## MgCdZn4S2Se4 (P1, no. 1)
r2SCAN-L results
remark: doubtful: it includes the strain energy of another functional's geometry
ΔH_mix relative to MgZn2SSe2 (Cm) and CdZn2SSe2 (Cm): 1.414 meV atom⁻¹